ZrCr5Ga2 in P-4m2 by PBEsol → density of states within about 0.2 eV of the Fermi energy 0.896 states/eV per atom, Voigt–Reuss–Hill shear modulus 92.86 GPa, Young's modulus (Voigt–Reuss–Hill average) 237.9 GPa, single-crystal elastic constant C11 335.8 GPa, single-crystal elastic constant C12 77.93 GPa, single-crystal elastic constant C13 116.0 GPa
Se6Ti2Zr in P-3m1, -3.6% strain applied along the [1-100] axis by HSE06+D3(BJ) → density of states within about 0.2 eV of the Fermi energy 0.106 states/eV per atom, E_strained − E_unstrained 10.42 meV per atom, σ_uniaxial (tensile > 0) -4.281 GPa
AgCNb2 in R-3m by LAK → density of states within about 0.2 eV of the Fermi energy 0.479 states/eV per atom, average Fermi velocity 4.662 10⁵ m/s
Co2GaSc3 in P4/mmm, -3.6% strain applied along the [001] axis by WC → density of states within about 0.2 eV of the Fermi energy 0.497 states/eV per atom, spin polarisation in the vicinity of the Fermi level 26.90 %, maximum spin magnetic moment on a single atom 0.665 Bohr magnetons
BBi2GaIn2Sb2 in Pmm2 by AM05 → density of states within about 0.2 eV of the Fermi energy 0.121 states/eV per atom
AlCd4InSi2Sr2 in C2, at a pressure of 0.5 GPa by r²SCAN → density of states within about 0.2 eV of the Fermi energy 0.213 states/eV per atom
anti-CdCl2-type yttrium hypocarbide, shear strain of +4.5% between the [11-20] and [1-100] directions by HISS → density of states within about 0.2 eV of the Fermi energy 0.385 states/eV per atom, average Fermi velocity 2.086 10⁵ m/s, E_strained − E_unstrained 9.854 meV per atom, τ_shear 3.013 GPa
CaCu4La in Imm2 by r²SCAN → density of states within about 0.2 eV of the Fermi energy 0.541 states/eV per atom
WRuIr2 in I-4m2, on the lattice of WRuNi2 by PBEsol → density of states within about 0.2 eV of the Fermi energy 0.618 states/eV per atom, average Fermi velocity 5.808 10⁵ m/s
Ag5AuCu2 in I4/mmm by r²SCAN → density of states within about 0.2 eV of the Fermi energy 0.262 states/eV per atom
In2Al2N3As in R3m by MS0 → density of states within about 0.2 eV of the Fermi energy 0.159 states/eV per atom
vanadium diantimonide in I4/mcm by LDA → density of states within about 0.2 eV of the Fermi energy 0.839 states/eV per atom
Al3Ru2 in I4/mmm, under biaxial strain of -4.5% in the (110) plane, other dimensions fixed by HSE06 → density of states within about 0.2 eV of the Fermi energy 0.167 states/eV per atom, E_strained − E_unstrained 92.41 meV per atom, avg. in-plane stress (+ = tension) -27.74 GPa
Al2BaC2 in P-3m1 by r²SCAN → density of states within about 0.2 eV of the Fermi energy 0.179 states/eV per atom
Ti3CuAl2 in P3m1 by OFR2 → density of states within about 0.2 eV of the Fermi energy 0.986 states/eV per atom
Al2CuSc in P4/mmm by OFR2 → density of states within about 0.2 eV of the Fermi energy 0.499 states/eV per atom, average Fermi velocity 5.724 10⁵ m/s
BaO6Pb2Ru in R-3, same cell size and shape as CaRuPb2O6 by BLYP → density of states within about 0.2 eV of the Fermi energy 0.356 states/eV per atom, spin polarisation in the vicinity of the Fermi level 11.66 %, maximum spin magnetic moment on a single atom 1.046 Bohr magnetons
CuHg7 in Fmmm, same cell size and shape as Ag7Cu by SCAN+rVV10 (remark: doubtful) → density of states within about 0.2 eV of the Fermi energy 0.336 states/eV per atom
nickel monogermanide in P4/nmm by r²SCAN → density of states within about 0.2 eV of the Fermi energy 0.295 states/eV per atom, average Fermi velocity 6.322 10⁵ m/s, intraband plasma frequency ωp (isotropic average) 5.382 eV, ħω_p,ab 5.232 eV, Drude plasma energy ħω_p along the c axis 5.670 eV, mean ρ0 × λ over crystal directions 13.32 10⁻¹⁶ Ω m²
CSn7 in Pmm2, -0.75% strain applied along the [001] axis by MVS → density of states within about 0.2 eV of the Fermi energy 0.087 states/eV per atom
LaNiC2 in Amm2 by revTPSS → density of states within about 0.2 eV of the Fermi energy 0.513 states/eV per atom, average Fermi velocity 2.960 10⁵ m/s
ScNi2P2 in P-3m1 by vdW-DF-C09 (remark: doubtful: the average over energy may be far from the value at the Fermi level itself, and can even change the other way) → density of states within about 0.2 eV of the Fermi energy 0.751 states/eV per atom
Cu2Ge2LaMg in P-3m1 by HSE06 → density of states within about 0.2 eV of the Fermi energy 0.335 states/eV per atom
half-Heusler BiCuMg, at a pressure of 3 GPa by PBEsol → density of states within about 0.2 eV of the Fermi energy 0.177 states/eV per atom, average Fermi velocity 8.066 10⁵ m/s
wolfram in Ibam by PBEsol → density of states within about 0.2 eV of the Fermi energy 0.981 states/eV per atom
GaIn3S4Te2 in Cm by PBEsol → density of states within about 0.2 eV of the Fermi energy 0.083 states/eV per atom
ScRu2Ga in Fm-3m, on the lattice of ScCu2Ga by HSE06 → density of states within about 0.2 eV of the Fermi energy 0.796 states/eV per atom, average Fermi velocity 4.702 10⁵ m/s
MoO6RbSe in P312, same cell size and shape as RbMoTeO6 by PBEsol → density of states within about 0.2 eV of the Fermi energy 0.186 states/eV per atom
Al3NPSb in P3m1 by PBEsol (remark: doubtful) → density of states within about 0.2 eV of the Fermi energy 0.217 states/eV per atom, Drude plasma energy ħω_p along the c axis 2.892 eV
copper selenophosphate in P-43m, under biaxial strain of +1% in the (001) plane, other dimensions fixed by SCAN → density of states within about 0.2 eV of the Fermi energy 0.329 states/eV per atom
Sc3GaO in Pm-3m, on the lattice of Sc3FeO by LDA → density of states within about 0.2 eV of the Fermi energy 0.514 states/eV per atom
Al2IrRu3Ta2 in P4mm by r²SCAN → density of states within about 0.2 eV of the Fermi energy 0.475 states/eV per atom